Relaxed structures from a DFT study of the ligand transfer F* + Al(CH3)3 → CH3* + AlF(CH3)2, which hands CH3 to a top Zr atom (originally bonded to 6 F; already with 1 CH3 in place of as many F) on β-ZrF4(100)

They can include metastable forms and reference structures, such as a clean host or a free molecule. Learned potentials proposed many of the starting structures, and made any amorphous part.

A slab (AlC4F127H12Zr32), relaxed in r2SCAN+rVV10 with the first 54 atoms held:
176
Lattice="12.5928 0 0 3.1541 12.1914 0 0 0 30" pbc="T T F"
F 8.293 0.229 6.013
F 3.203 1.425 6
F 3.574 6.325 6.014
F 11.076 7.521 6
F 10.513 4.226 6.604
F 6.764 6.041 6.618
F 5.794 10.322 6.604
F 14.638 12.137 6.617
F 1.495 4.386 6.896
F 9.369 10.482 6.896
F 5.878 0.895 7.079
F 13.751 6.991 7.079
F 4.005 3.724 7.285
F 11.879 9.819 7.285
Zr 4.113 1.719 7.613
Zr 2.83 5.574 7.57
Zr 11.987 7.815 7.613
Zr 10.704 11.67 7.57
F 10.845 2.102 8.087
F 6.126 8.197 8.088
F 8.74 5.354 8.188
F 4.021 11.45 8.188
F 11.486 5.972 8.32
F 6.767 12.068 8.32
F 4.787 5.819 8.4
F 12.66 11.915 8.4
Zr 11.532 0.152 8.48
Zr 10.416 4.125 8.471
Zr 6.812 6.248 8.48
Zr 5.697 10.221 8.471
F 7.436 0.999 9.049
F 2.662 2.151 9
F 2.717 7.094 9.049
F 10.536 8.247 9.001
F 0.376 1.393 9.327
F 5.309 2.244 9.284
F 8.855 3.015 9.265
F 12.305 3.808 9.312
F 6.688 4.335 9.289
F 8.249 7.488 9.327
F 13.182 8.34 9.285
F 4.135 9.111 9.265
F 7.586 9.904 9.312
F 14.561 10.431 9.289
F 2.225 4.56 9.396
F 10.1 10.656 9.396
F 10.72 0.757 10.428
Zr 7.088 2.545 10.386
Zr 1.327 2.974 10.4
F 10.132 5.055 10.414
F 6.001 6.853 10.428
Zr 2.369 8.641 10.386
Zr 9.201 9.069 10.4
F 5.413 11.15 10.414
F 1.836 1.2 11.449
F 14.092 7.048 11.441
F 9.707 7.283 11.443
F 6.189 0.966 11.45
F 8.637 1.642 11.5
F 3.116 3.349 11.462
F 8.028 4.05 11.47
F 3.925 7.74 11.482
F 10.954 9.431 11.506
F 3.313 10.151 11.455
F 8.661 10.748 11.525
F 12.278 2.46 11.564
F 5.625 3.466 11.561
F 13.404 4.632 11.559
F 7.568 8.552 11.565
F 13.498 9.584 11.555
Zr 9.385 5.391 12.342
Zr 4.662 11.487 12.342
F 12.208 0.096 12.356
Zr 10.611 1.463 12.369
F 10.288 3.484 12.39
F 7.5 6.192 12.367
Zr 5.887 7.562 12.368
F 5.582 9.588 12.38
F 5.105 5.681 12.757
F 11.389 5.681 12.765
F 6.67 11.786 12.787
F 12.959 11.79 12.758
F 2.706 5.216 13.114
F 12.471 7.883 13.107
F 10.555 11.257 13.118
F 4.608 1.792 13.237
Zr 4.288 3.818 13.156
Zr 13.4 6 13.166
Zr 12.177 9.913 13.178
Zr 8.681 12.07 13.158
F 6.937 1.257 13.936
F 2.581 2.879 13.928
F 1.491 0.642 13.962
F 9.32 1.8 14.009
F 9.395 6.759 13.957
F 2.154 7.366 14.007
F 4.56 7.889 13.957
F 8.383 10.09 13.992
F 3.896 10.42 13.996
F 11.823 1.863 14.083
F 6.242 3.666 14.055
F 13.066 4.121 14.086
F 8.642 4.335 14.051
F 7.079 7.952 14.08
F 10.586 8.92 14.11
F 14.07 9.742 14.087
F 4.971 0.101 15.117
Zr 0.99 2.319 15.136
Zr 7.793 2.715 15.094
F 4.155 4.556 15.101
F 12.685 6.363 15.111
Zr 8.853 8.395 15.138
Zr 3.111 8.841 15.139
F 12.012 10.751 15.097
F 2.787 1.524 16.041
F 4.894 9.238 16.104
F 6.027 2.197 16.155
F 9.578 3.169 16.175
F 8.056 6.739 16.17
F 3.514 7.024 16.168
F 8.23 0.973 16.253
F 1.908 3.858 16.291
F 10.451 7.528 16.292
F 13.975 8.357 16.293
F 9.733 10.007 16.254
F 0.448 0.78 16.366
F 12.152 3.109 16.421
F 2.729 10.438 16.41
F 7.452 9.131 16.471
F 7.388 4.172 16.552
Zr 3.367 5.139 17.044
Zr 11.205 11.23 17.049
Zr 4.502 1.105 17.053
F 5.431 5.722 17.122
Zr 12.391 7.251 17.054
F 6.706 11.462 17.121
F 13.248 11.594 17.205
F 11.534 5.365 17.266
F 11.92 9.279 17.34
F 4.14 3.227 17.409
F 14.102 6.052 17.392
F 9.364 12.177 17.478
Zr 10.656 3.569 17.874
Zr 7.308 5.745 17.887
Zr 5.995 9.588 17.943
F 11.069 1.51 18.007
Zr 15.154 11.813 17.991
F 9.273 5.275 18.137
F 4.473 11.033 18.199
F 7.055 7.648 18.457
F 4.598 8.45 18.59
F 4.182 1.12 18.907
H 0.685 1.414 18.91
F 3.55 5.359 18.894
F 12.285 7.251 18.935
F 11.302 11.3 18.929
F 9.222 2.929 18.953
H 14.254 9.448 19.024
F 12.005 3.689 19.381
F 6.826 4.908 19.495
F 6.872 10.144 19.519
C 14.481 10.4 19.523
C 0.375 1.029 19.888
H 11.92 0.745 20.028
H 13.553 10.734 20.001
H 1.08 0.322 20.311
H 15.226 10.192 20.295
H 2.731 3.378 20.36
Al 12.85 2.827 20.876
H 1.922 4.785 21.034
C 1.982 3.695 21.09
H 10.456 2.51 21.783
H 2.397 3.458 22.075
C 11.414 2.846 22.194
H 11.248 3.841 22.616
H 11.639 2.186 23.039

A slab (AlC4F127H12Zr32), relaxed in r2SCAN+rVV10 with the first 54 atoms held:
176
Lattice="12.5928 0 0 3.1541 12.1914 0 0 0 30" pbc="T T F"
F 8.293 0.229 6.013
F 3.203 1.425 6
F 3.574 6.325 6.014
F 11.076 7.521 6
F 10.513 4.226 6.604
F 6.764 6.041 6.618
F 5.794 10.322 6.604
F 14.638 12.137 6.617
F 1.495 4.386 6.896
F 9.369 10.482 6.896
F 5.878 0.895 7.079
F 13.751 6.991 7.079
F 4.005 3.724 7.285
F 11.879 9.819 7.285
Zr 4.113 1.719 7.613
Zr 2.83 5.574 7.57
Zr 11.987 7.815 7.613
Zr 10.704 11.67 7.57
F 10.845 2.102 8.087
F 6.126 8.197 8.088
F 8.74 5.354 8.188
F 4.021 11.45 8.188
F 11.486 5.972 8.32
F 6.767 12.068 8.32
F 4.787 5.819 8.4
F 12.66 11.915 8.4
Zr 11.532 0.152 8.48
Zr 10.416 4.125 8.471
Zr 6.812 6.248 8.48
Zr 5.697 10.221 8.471
F 7.436 0.999 9.049
F 2.662 2.151 9
F 2.717 7.094 9.049
F 10.536 8.247 9.001
F 0.376 1.393 9.327
F 5.309 2.244 9.284
F 8.855 3.015 9.265
F 12.305 3.808 9.312
F 6.688 4.335 9.289
F 8.249 7.488 9.327
F 13.182 8.34 9.285
F 4.135 9.111 9.265
F 7.586 9.904 9.312
F 14.561 10.431 9.289
F 2.225 4.56 9.396
F 10.1 10.656 9.396
F 10.72 0.757 10.428
Zr 7.088 2.545 10.386
Zr 1.327 2.974 10.4
F 10.132 5.055 10.414
F 6.001 6.853 10.428
Zr 2.369 8.641 10.386
Zr 9.201 9.069 10.4
F 5.413 11.15 10.414
F 6.18 0.966 11.446
F 3.123 3.351 11.447
F 14.089 7.04 11.423
F 9.707 7.289 11.443
F 1.837 1.196 11.46
F 8.635 1.638 11.494
F 8.03 4.052 11.461
F 3.924 7.741 11.489
F 10.95 9.442 11.517
F 3.316 10.149 11.456
F 8.666 10.748 11.529
F 12.283 2.456 11.571
F 5.627 3.465 11.563
F 13.398 4.628 11.555
F 7.561 8.558 11.562
F 13.504 9.581 11.562
Zr 9.383 5.393 12.34
Zr 4.661 11.482 12.346
F 12.209 0.091 12.355
Zr 10.608 1.462 12.368
F 10.291 3.482 12.385
F 7.499 6.196 12.358
Zr 5.888 7.561 12.369
F 5.577 9.588 12.396
F 5.101 5.684 12.758
F 11.386 5.682 12.757
F 6.668 11.784 12.802
F 12.959 11.783 12.752
F 2.701 5.214 13.105
Zr 13.397 6.003 13.148
F 12.467 7.885 13.086
F 10.557 11.261 13.147
F 4.595 1.79 13.249
Zr 4.288 3.818 13.153
Zr 12.175 9.914 13.189
Zr 8.685 12.075 13.158
F 6.935 1.285 13.908
F 2.545 2.879 13.869
F 1.48 0.62 13.984
F 9.321 1.793 13.993
F 8.625 4.342 14.019
F 9.392 6.769 13.958
F 2.166 7.373 13.967
F 4.568 7.885 13.973
F 8.384 10.08 13.989
F 3.875 10.413 14.01
F 11.831 1.837 14.092
F 6.224 3.677 14.057
F 13.054 4.118 14.088
F 7.073 7.942 14.084
F 10.602 8.928 14.142
F 14.063 9.736 14.102
F 5.018 0.089 15.124
Zr 1.006 2.328 15.11
Zr 7.797 2.727 15.095
F 4.117 4.529 15.102
F 12.692 6.373 15.073
Zr 8.841 8.395 15.148
Zr 3.1 8.813 15.135
F 12.041 10.775 15.12
F 2.843 1.542 15.959
F 9.583 3.194 16.102
F 4.85 9.26 16.132
F 8.214 0.961 16.221
F 6.039 2.201 16.163
F 8.056 6.747 16.199
F 3.504 7.003 16.171
F 1.887 3.834 16.298
F 10.429 7.561 16.305
F 13.971 8.306 16.267
F 9.722 10.02 16.264
F 0.541 0.807 16.446
F 12.111 3.057 16.388
F 7.362 4.215 16.497
F 7.431 9.13 16.477
F 15.237 10.386 16.471
Zr 4.508 1.107 17.046
Zr 12.364 7.224 17.036
Zr 3.352 5.119 17.065
F 11.468 5.358 17.108
Zr 11.191 11.235 17.053
F 6.692 11.468 17.084
F 5.4 5.714 17.153
F 11.972 9.299 17.299
F 13.246 11.771 17.291
F 4.133 3.214 17.406
F 14.07 6.023 17.383
F 9.37 12.181 17.501
Zr 10.684 3.534 17.862
Zr 7.299 5.722 17.91
Zr 15.179 11.87 17.899
Zr 5.989 9.619 17.956
F 9.233 5.142 18.132
F 4.487 11.143 18.217
F 11.572 1.619 18.362
F 6.962 7.626 18.458
F 9.197 2.612 18.616
F 4.538 8.575 18.639
F 4.163 1.101 18.891
F 3.469 5.284 18.924
F 12.201 7.217 18.904
F 11.307 11.232 18.928
F 6.713 4.74 19.394
F 11.659 4.123 19.461
F 6.939 10.163 19.485
H 14.905 10.125 19.938
C 14.846 11.224 19.936
H 13.839 11.525 20.249
H 9.912 6.437 20.44
H 15.566 11.596 20.669
H 8.867 5.047 20.843
C 9.736 5.632 21.164
H 10.298 2.147 21.34
H 13.153 6.365 21.323
Al 11.354 4.516 21.406
H 1.321 4.792 21.556
H 12.005 2.044 21.781
C 13.048 5.403 21.832
C 11.091 2.633 21.919
H 9.447 6.121 22.099
H 13.145 5.603 22.904
H 10.812 2.518 22.971

A slab (AlC4F127H12Zr32), relaxed in r2SCAN+rVV10 with the first 54 atoms held:
176
Lattice="12.5928 0 0 3.1541 12.1914 0 0 0 30" pbc="T T F"
F 8.293 0.229 6.013
F 3.203 1.425 6
F 3.574 6.325 6.014
F 11.076 7.521 6
F 10.513 4.226 6.604
F 6.764 6.041 6.618
F 5.794 10.322 6.604
F 14.638 12.137 6.617
F 1.495 4.386 6.896
F 9.369 10.482 6.896
F 5.878 0.895 7.079
F 13.751 6.991 7.079
F 4.005 3.724 7.285
F 11.879 9.819 7.285
Zr 4.113 1.719 7.613
Zr 2.83 5.574 7.57
Zr 11.987 7.815 7.613
Zr 10.704 11.67 7.57
F 10.845 2.102 8.087
F 6.126 8.197 8.088
F 8.74 5.354 8.188
F 4.021 11.45 8.188
F 11.486 5.972 8.32
F 6.767 12.068 8.32
F 4.787 5.819 8.4
F 12.66 11.915 8.4
Zr 11.532 0.152 8.48
Zr 10.416 4.125 8.471
Zr 6.812 6.248 8.48
Zr 5.697 10.221 8.471
F 7.436 0.999 9.049
F 2.662 2.151 9
F 2.717 7.094 9.049
F 10.536 8.247 9.001
F 0.376 1.393 9.327
F 5.309 2.244 9.284
F 8.855 3.015 9.265
F 12.305 3.808 9.312
F 6.688 4.335 9.289
F 8.249 7.488 9.327
F 13.182 8.34 9.285
F 4.135 9.111 9.265
F 7.586 9.904 9.312
F 14.561 10.431 9.289
F 2.225 4.56 9.396
F 10.1 10.656 9.396
F 10.72 0.757 10.428
Zr 7.088 2.545 10.386
Zr 1.327 2.974 10.4
F 10.132 5.055 10.414
F 6.001 6.853 10.428
Zr 2.369 8.641 10.386
Zr 9.201 9.069 10.4
F 5.413 11.15 10.414
F 14.079 7.041 11.424
F 9.702 7.287 11.449
F 6.19 0.964 11.454
F 1.846 1.195 11.452
F 8.636 1.638 11.485
F 3.108 3.359 11.46
F 5.612 3.474 11.535
F 8.025 4.053 11.467
F 13.398 4.638 11.549
F 3.921 7.741 11.486
F 10.95 9.432 11.522
F 3.313 10.151 11.457
F 8.665 10.743 11.536
F 12.295 2.452 11.576
F 7.561 8.557 11.562
F 13.499 9.566 11.569
Zr 9.384 5.389 12.344
Zr 4.662 11.488 12.34
F 12.209 0.093 12.357
Zr 10.606 1.46 12.368
F 10.298 3.479 12.364
F 7.498 6.194 12.371
Zr 5.892 7.564 12.369
F 5.574 9.589 12.388
F 5.095 5.69 12.749
F 12.954 11.777 12.74
F 11.384 5.683 12.773
F 6.665 11.775 12.805
Zr 4.302 3.818 13.147
F 2.698 5.21 13.137
Zr 13.401 6.002 13.149
F 12.463 7.881 13.121
F 10.555 11.252 13.145
F 4.598 1.786 13.219
Zr 12.169 9.913 13.195
Zr 8.68 12.07 13.168
F 6.917 1.254 13.941
F 2.586 2.874 13.906
F 2.167 7.401 13.933
F 1.486 0.644 13.971
F 9.302 1.782 13.97
F 6.251 3.652 13.994
F 13.05 4.091 14.047
F 8.668 4.327 14.021
F 9.384 6.764 13.977
F 4.574 7.9 13.965
F 8.395 10.088 14.022
F 3.882 10.434 14.011
F 11.82 1.842 14.095
F 7.081 7.952 14.088
F 14.067 9.767 14.097
F 10.601 8.924 14.169
F 4.957 0.109 15.126
Zr 1.009 2.345 15.1
Zr 7.79 2.728 15.096
F 4.178 4.529 15.096
F 12.729 6.322 15.104
Zr 3.099 8.83 15.114
F 12.037 10.783 15.125
Zr 8.837 8.381 15.175
F 2.774 1.531 16.036
F 9.623 3.077 16.101
F 3.492 7.025 16.124
F 4.849 9.286 16.114
F 8.194 0.95 16.219
F 6.028 2.21 16.167
F 1.9 3.901 16.246
F 13.96 8.32 16.225
F 8.039 6.786 16.259
F 10.474 7.497 16.32
F 9.734 9.977 16.308
F 0.451 0.807 16.391
F 12.134 3.084 16.392
F 7.355 4.27 16.36
F 7.426 9.155 16.486
F 15.227 10.378 16.498
Zr 3.404 5.143 17.049
Zr 4.502 1.117 17.056
F 5.394 5.802 17.116
Zr 12.409 7.23 17.05
Zr 11.189 11.235 17.054
F 6.7 11.468 17.136
F 11.65 5.317 17.312
F 11.996 9.31 17.298
F 13.243 11.821 17.302
F 4.106 3.211 17.385
F 14.144 6.085 17.428
F 9.362 12.168 17.485
F 9.265 5.041 17.73
Zr 10.669 3.507 17.835
Zr 15.179 11.884 17.894
Zr 7.303 5.692 17.958
Zr 5.951 9.61 17.951
F 4.483 11.213 18.218
F 11.646 1.676 18.424
F 6.769 7.624 18.416
F 9.193 2.567 18.609
F 4.405 8.685 18.619
F 4.209 1.12 18.912
F 6.488 4.254 18.889
F 3.508 5.267 18.92
F 12.245 7.298 18.926
F 11.306 11.231 18.933
H 9.198 6.543 19.456
F 6.871 10.113 19.52
F 11.03 4.289 19.691
H 8.355 4.894 19.891
H 14.831 10.16 19.917
C 14.809 11.261 19.94
C 8.602 5.927 20.125
H 13.808 11.579 20.254
H 15.54 11.587 20.683
H 7.911 6.442 20.782
Al 10.211 5.124 21.207
H 11.453 7.386 21.336
H 9.025 2.873 21.633
H 12.505 6.075 21.84
C 11.474 6.441 21.88
C 9.614 3.576 22.23
H 10.455 3.018 22.651
H 11.26 6.662 22.931
H 8.986 3.873 23.076

A slab (C2F126H6Zr32), relaxed in r2SCAN+rVV10 with the first 54 atoms held:
166
Lattice="12.5928 0 0 3.1541 12.1914 0 0 0 30" pbc="T T F"
F 8.293 0.229 6.014
F 3.203 1.425 6
F 3.574 6.325 6.014
F 11.076 7.521 6
F 10.513 4.226 6.604
F 6.764 6.041 6.618
F 5.794 10.322 6.604
F 14.638 12.137 6.618
F 1.495 4.386 6.896
F 9.369 10.482 6.896
F 5.878 0.895 7.079
F 13.751 6.991 7.079
F 4.005 3.724 7.285
F 11.879 9.819 7.285
Zr 4.113 1.719 7.613
Zr 2.83 5.574 7.57
Zr 11.987 7.815 7.613
Zr 10.704 11.67 7.57
F 10.845 2.102 8.087
F 6.126 8.197 8.088
F 8.74 5.354 8.188
F 4.021 11.45 8.188
F 11.486 5.972 8.32
F 6.767 12.068 8.32
F 4.787 5.819 8.4
F 12.66 11.915 8.4
Zr 11.532 0.152 8.48
Zr 10.416 4.125 8.471
Zr 6.812 6.248 8.48
Zr 5.697 10.221 8.471
F 7.436 0.999 9.049
F 2.662 2.151 9
F 2.717 7.094 9.049
F 10.536 8.247 9.001
F 0.376 1.393 9.327
F 5.309 2.244 9.284
F 8.855 3.015 9.265
F 12.305 3.808 9.312
F 6.688 4.335 9.289
F 8.249 7.488 9.327
F 13.182 8.34 9.285
F 4.135 9.111 9.265
F 7.586 9.904 9.312
F 14.561 10.431 9.289
F 2.225 4.56 9.396
F 10.1 10.656 9.396
F 10.72 0.757 10.428
Zr 7.088 2.545 10.386
Zr 1.327 2.974 10.4
F 10.132 5.055 10.414
F 6.001 6.853 10.428
Zr 2.369 8.641 10.386
Zr 9.201 9.069 10.4
F 5.413 11.15 10.414
F 6.192 0.957 11.443
F 1.83 1.194 11.45
F 14.105 7.035 11.432
F 9.718 7.286 11.443
F 8.636 1.645 11.495
F 3.104 3.336 11.479
F 8.026 4.06 11.457
F 3.925 7.746 11.492
F 10.943 9.452 11.521
F 13.492 9.594 11.534
F 3.308 10.159 11.451
F 8.669 10.75 11.53
F 12.275 2.455 11.559
F 5.622 3.454 11.572
F 13.392 4.619 11.573
F 7.578 8.549 11.572
Zr 9.386 5.397 12.336
Zr 4.664 11.481 12.34
F 12.206 0.097 12.385
Zr 10.609 1.468 12.368
F 10.284 3.488 12.382
F 7.501 6.196 12.368
Zr 5.891 7.555 12.37
F 5.585 9.574 12.359
F 5.091 5.673 12.747
F 12.951 11.794 12.744
F 11.384 5.67 12.778
F 6.671 11.771 12.793
F 12.472 7.885 13.047
F 2.692 5.193 13.112
F 4.59 1.784 13.225
Zr 4.273 3.811 13.174
Zr 13.395 5.997 13.165
Zr 12.194 9.917 13.179
F 10.558 11.259 13.175
Zr 8.687 12.078 13.156
F 6.928 1.29 13.911
F 1.497 0.637 13.965
F 9.318 1.814 13.996
F 2.584 2.862 14
F 8.606 4.358 14.013
F 9.405 6.776 13.966
F 2.168 7.349 13.993
F 4.587 7.865 13.976
F 14.093 9.714 14.042
F 8.39 10.085 13.984
F 3.936 10.394 13.986
F 11.819 1.9 14.084
F 6.206 3.686 14.071
F 7.087 7.945 14.093
F 10.628 8.925 14.14
F 13.072 4.138 14.171
F 4.959 0.104 15.115
Zr 7.794 2.743 15.087
F 4.113 4.577 15.12
F 12.66 6.452 15.068
Zr 8.863 8.415 15.133
Zr 3.127 8.821 15.129
F 12.1 10.776 15.119
Zr 0.966 2.257 15.178
F 2.725 1.456 16.117
F 6.024 2.193 16.145
F 9.531 3.272 16.129
F 8.229 1.002 16.21
F 8.087 6.728 16.211
F 3.479 6.999 16.189
F 4.887 9.207 16.158
F 9.764 10.087 16.216
F 0.319 0.718 16.31
F 10.416 7.651 16.341
F 13.992 8.358 16.284
F 2.713 10.446 16.299
F 1.846 3.799 16.36
F 7.309 4.209 16.525
F 7.483 9.129 16.486
F 12.098 2.983 16.584
F 11.386 5.462 16.997
Zr 12.368 7.299 17.02
Zr 11.237 11.285 17.039
Zr 4.508 1.101 17.057
Zr 3.295 5.111 17.055
F 5.352 5.74 17.21
F 6.742 11.443 17.169
F 12.001 9.352 17.324
F 13.28 11.881 17.311
F 4.128 3.214 17.372
F 14.021 6.036 17.363
F 6.245 0.016 17.479
Zr 10.697 3.699 17.875
Zr 7.246 5.744 17.882
Zr 6.046 9.559 17.978
Zr 15.161 11.609 18.079
F 9.171 5.102 18.268
F 4.508 10.965 18.265
F 7.121 7.644 18.485
F 9.62 2.306 18.618
F 4.679 8.385 18.635
F 4.269 1.138 18.919
F 3.397 5.241 18.921
F 12.152 7.213 18.885
F 11.308 11.275 18.921
H 13.054 2.034 18.966
H 14.802 9.082 19.224
C 12.491 1.171 19.326
F 11.74 4.145 19.382
F 6.769 4.885 19.484
F 6.929 10.115 19.548
C 14.52 10.098 19.525
H 13.441 10.121 19.707
H 11.645 1.521 19.927
H 0.575 0.666 20.036
H 15.025 10.286 20.481

A slab (AlC4F127H12Zr32), relaxed in r2SCAN+rVV10 with the first 54 atoms held:
176
Lattice="12.5928 0 0 3.1541 12.1914 0 0 0 30" pbc="T T F"
F 8.293 0.229 6.013
F 3.203 1.425 6
F 3.574 6.325 6.014
F 11.076 7.521 6
F 10.513 4.226 6.604
F 6.764 6.041 6.618
F 5.794 10.322 6.604
F 14.638 12.137 6.618
F 1.495 4.386 6.896
F 9.369 10.482 6.896
F 5.878 0.895 7.079
F 13.751 6.991 7.079
F 4.005 3.724 7.285
F 11.879 9.819 7.285
Zr 4.113 1.719 7.613
Zr 2.83 5.574 7.57
Zr 11.987 7.815 7.613
Zr 10.704 11.67 7.57
F 10.845 2.102 8.087
F 6.126 8.197 8.088
F 8.74 5.354 8.188
F 4.021 11.45 8.188
F 11.486 5.972 8.32
F 6.767 12.068 8.32
F 4.787 5.819 8.4
F 12.66 11.915 8.4
Zr 11.532 0.152 8.48
Zr 10.416 4.125 8.471
Zr 6.812 6.248 8.48
Zr 5.697 10.221 8.471
F 7.436 0.999 9.049
F 2.662 2.151 9
F 2.717 7.094 9.049
F 10.536 8.247 9.001
F 0.376 1.393 9.327
F 5.309 2.244 9.284
F 8.855 3.015 9.265
F 12.305 3.808 9.312
F 6.688 4.335 9.289
F 8.249 7.488 9.327
F 13.182 8.34 9.285
F 4.135 9.111 9.265
F 7.586 9.904 9.312
F 14.561 10.431 9.289
F 2.225 4.56 9.396
F 10.1 10.656 9.396
F 10.72 0.757 10.428
Zr 7.088 2.545 10.386
Zr 1.327 2.974 10.4
F 10.132 5.055 10.414
F 6.001 6.853 10.428
Zr 2.369 8.641 10.386
Zr 9.201 9.069 10.4
F 5.413 11.15 10.414
F 6.187 0.951 11.427
F 1.83 1.194 11.446
F 9.718 7.289 11.445
F 8.635 1.64 11.495
F 3.106 3.339 11.477
F 8.027 4.056 11.465
F 14.108 7.057 11.462
F 3.93 7.744 11.478
F 10.957 9.448 11.506
F 13.489 9.599 11.538
F 3.307 10.153 11.459
F 8.673 10.746 11.524
F 12.276 2.46 11.556
F 5.626 3.455 11.57
F 13.402 4.63 11.571
F 7.572 8.553 11.57
Zr 9.387 5.396 12.336
Zr 4.661 11.482 12.347
F 12.205 0.096 12.374
Zr 10.611 1.469 12.366
F 10.285 3.49 12.378
F 7.504 6.199 12.37
Zr 5.883 7.56 12.375
F 5.58 9.581 12.378
F 5.103 5.674 12.741
F 11.389 5.676 12.772
F 6.673 11.775 12.784
F 12.956 11.794 12.771
F 2.702 5.212 13.105
F 12.479 7.882 13.088
Zr 8.686 12.078 13.138
F 4.593 1.787 13.211
Zr 4.276 3.821 13.166
Zr 13.397 5.998 13.192
Zr 12.193 9.908 13.163
F 10.563 11.258 13.165
F 6.93 1.3 13.875
F 1.502 0.655 13.95
F 9.321 1.819 13.99
F 2.605 2.875 13.997
F 8.621 4.346 14.029
F 9.408 6.76 13.964
F 4.547 7.866 13.957
F 8.382 10.088 13.981
F 3.919 10.412 14.008
F 11.822 1.902 14.069
F 6.2 3.679 14.074
F 13.085 4.122 14.122
F 2.134 7.333 14.08
F 7.083 7.945 14.095
F 10.604 8.916 14.091
F 14.082 9.727 14.067
F 4.989 0.119 15.096
Zr 7.782 2.731 15.07
F 4.13 4.612 15.111
F 12.629 6.375 15.12
Zr 8.871 8.409 15.121
F 12.047 10.725 15.133
Zr 0.974 2.292 15.157
Zr 3.121 8.845 15.181
F 8.235 0.935 16.142
F 2.717 1.459 16.112
F 4.96 9.159 16.098
F 6.073 2.152 16.181
F 9.505 3.167 16.177
F 8.117 6.726 16.191
F 9.799 10.069 16.184
F 0.297 0.725 16.258
F 1.891 3.828 16.324
F 3.462 7.043 16.253
F 10.472 7.615 16.324
F 13.864 8.4 16.302
F 2.79 10.363 16.438
F 12.139 3.108 16.473
F 7.308 4.218 16.484
F 7.531 9.115 16.491
Zr 4.504 1.064 17.036
Zr 11.288 11.263 17.004
Zr 3.331 5.112 17.064
Zr 12.368 7.254 17.09
F 6.766 11.412 17.054
F 11.472 5.365 17.232
F 5.372 5.733 17.221
F 13.271 11.616 17.19
F 4.159 3.191 17.351
F 14.055 6.043 17.391
F 9.409 12.128 17.494
F 11.846 9.381 17.582
Zr 10.669 3.542 17.891
Zr 7.291 5.735 17.869
Zr 6.042 9.559 17.943
F 11.042 1.538 18.097
Zr 15.273 11.878 18.104
F 9.211 5.108 18.182
F 4.563 10.965 18.163
F 7.132 7.627 18.465
F 4.691 8.386 18.629
F 8.931 2.642 18.764
F 4.136 1.043 18.873
F 3.417 5.178 18.933
F 11.484 12.131 18.888
H 1.311 1.613 18.962
F 12.233 7.224 18.964
H 14.709 9.316 19.033
F 6.845 4.923 19.507
F 7.017 10.127 19.462
C 14.539 10.305 19.476
C 0.654 0.953 19.551
F 11.459 3.868 19.567
H 6.04 2.433 19.749
H 13.481 10.374 19.748
Al 8.407 1.412 19.998
H 1.315 0.361 20.189
H 12.628 1.597 20.179
H 15.127 10.338 20.401
C 6.604 1.882 20.504
H 6.001 1.015 20.781
H 10.643 0.415 20.877
C 9.871 1.102 21.229
H 6.642 2.538 21.38
H 10.376 2.036 21.494
H 9.485 0.681 22.162
